crystal & symmetry & case & functional & remark & result \\
\hline
Zr$_2$SSe$_3$ & - & atomically thin sheet & r²SCAN & - & electron affinity 5.57 eV \\
orthorhombic Zr$_2$GeSiTe$_8$ & Pmmm & - & PBE & - & theoretical band gap 0.00 eV \\
WGeSi & Pm & - & PBE & - & formation energy -0.10 eV per atom \\
orthorhombic Pt$_3$NiSi$_4$ (platinum nickel silicide) & Pmc2$_1$ & +1.5% biaxial strain in the (001) plane & PBE & - & volume 14.8 Å³ per atom \\
tetragonal Sn$_2$Si$_3$Ge$_5$ & I$\bar{4}$m2 & - & MS2 & - & formation energy 0.09 eV per atom \\
trigonal intermetallic MnNbBi$_2$ & P$\bar{3}$m1 & - & PBE & - & density of states within about 0.2 eV of the Fermi level 0.542 states/eV per atom; mean Fermi velocity 2.775 10⁵ m/s; spin polarisation near the Fermi level -13.51 %; largest spin moment on one atom 3.578 μB \\
trigonal Ge$_7$Si & P3m1 & +1% biaxial strain in the (0001) plane, other dimensions held & MACE-MPA-0 (machine-learned potential) & - & energy relative to the unstrained cell 2.629 meV/atom; mean in-plane stress, positive in tension 1.776 GPa \\
InAlS3 & R32 & - & HSE06@PBE & - & theoretical band gap 2.22 eV \\
rhombohedral MgLa$_2$TiO$_6$ (magnesium lanthanum titanium oxide) & R$\bar{3}$ & - & LDA (VWN) & - & theoretical band gap 3.14 eV \\
monoclinic SnGe$_7$ (tin germanide) & Cm & at 1 GPa & PBE & - & volume 25.0 Å³ per atom \\
trigonal Sc$_2$Ge$_2$S$_5$ & P$\bar{3}$m1 & - & r²SCAN & doubtful: it includes the strain energy of another functional's geometry & formation energy -1.26 eV per atom \\
Ge5Si7 & P3m1 & -1% biaxial strain in the (10-10) plane & PBE & - & lattice constant c 19.28 Å; density 3.625 g/cm³; mean distance to the nearest neighbour 2.386 Å; shortest distance from Si to its first shell of neighbours 2.363 Å; longest distance from Si to its first shell of neighbours 2.418 Å; strain normal to the (10-10) plane 0.423 % \\
rhombohedral ScIn$_2$GaO$_6$ (scandium indium gallium oxide) & R3 & - & r²SCAN & - & volume 11.6 Å³ per atom \\
As8Te9 & R-3m & - & PBE+D3(BJ) & - & density of states within about 0.4 eV of the Fermi level 0.207 states/eV per atom \\
cubic GeC$_7$ & P$\bar{4}$3m & +1% biaxial strain in the (001) plane & r²SCAN & - & hole mass (harmonic mean over directions) 0.325 m_e; energy relative to the unstrained cell 3.507 meV/atom; mean in-plane stress, positive in tension 7.743 GPa \\
monoclinic BiSe (bismuth selenide) & P2$_1$/c & - & PET-OMAD-S (machine-learned potential) & doubtful: it includes the strain energy of another functional's geometry & energy relative to the P-3m1 structure 132.7 meV/atom \\
hexagonal Ru$_4$SiGe & P$\bar{6}$m2 & - & optB86b-vdW & - & density of states within about 0.2 eV of the Fermi level 1.358 states/eV per atom; spin polarisation near the Fermi level -18.35 %; largest spin moment on one atom 0.394 μB \\
hexagonal NiLa$_4$OS$_6$ & P6$_3$mc & - & PBE & - & net magnetic moment 0.17 μB per atom \\
indium gallium aluminum nitride (InGaAl2N4) & No. 111 & [001] axis strained uniaxially by +1.6% & PBEsol & - & theoretical band gap 1.84 eV \\
tetragonal Tl$_2$Te$_5$ (thallium telluride) & I4/m & - & r²SCAN & - & hole mass (harmonic mean over directions) 0.306 m_e \\
rhombohedral AgAsO$_3$ & R3m & - & PBE & doubtful: it relaxed to a cell whose proportions differ from the given one's by over 8% & hole mass (harmonic mean over directions) 6.780 m_e \\
monoclinic TaNbN (tantalum niobium nitride) & Cm & +4.5% biaxial strain in the (001) plane, other dimensions held & PBE & - & density of states within about 0.2 eV of the Fermi level 0.399 states/eV per atom \\
hexagonal Al$_2$SeS & P$\bar{6}$m2 & - & PET-OMAD-S+D3(BJ) (machine-learned potential) & - & elastic constant C44 13.73 GPa \\
monoclinic intermetallic Au$_5$Cu$_3$Sn$_8$ & P2/m & +2% uniaxial strain along [001] & PBEsol & - & density of states within about 0.4 eV of the Fermi level 0.354 states/eV per atom; energy relative to the unstrained cell 3.366 meV/atom; uniaxial stress, positive in tension 2.537 GPa \\